Computed values

- LiCdBi [F-43m]: PET-OMAD-S (machine-learned potential) Voigt–Reuss–Hill shear modulus 17.67 GPa, VRH-averaged elastic modulus E 45.81 GPa, elastic stiffness coefficient c11 53.77 GPa, elastic stiffness coefficient c12 29.37 GPa, elastic stiffness coefficient c44 22.65 GPa, isotropic Poisson ratio (VRH) 0.296
- ZrSbSe [Immm]: r2SCAN+SOC atomic volume 23.6 Å3/atom
- Os3As2 [P-3m1]: optB88-vdW atomic volume 16.0 Å3/atom
- Mg2BeHgZn2Te3S3 [P1]: PBEsol electron effective mass 0.15 m0
- Ba2LaTaO6 [R-3], +1.2% biaxial strain in the (10-10) plane: HSE06 lattice parameter c 14.97 Å, density 7.053 g/cc, mean distance to the closest neighbouring atom 2.184 Å, shortest Ba–X distance (X in the first shell) 2.720 Å, longest Ba–neighbour distance in the first coordination sphere 2.796 Å, strain component in the direction normal to (10-10) -1.417 %
- Ru3IrNi2 [P3m1]: PET-OMat-S (machine-learned potential) elastic stiffness coefficient c44 98.08 GPa, isotropic Poisson ratio (VRH) 0.292, isotropic aggregate VP 5.758 km s⁻¹, transverse sound velocity vt of the polycrystalline aggregate 3.121 km s⁻¹, Debye temperature from elastic constants 439.9 K
- Cd2SnO4 [Pbam], +1.2% biaxial strain in the (100) plane: GW (G₀W₀@r2SCAN) calculated band gap 1.66 eV
- BaAl2Te4 [I422]: r2SCAN ΔHf -1.07 eV/atom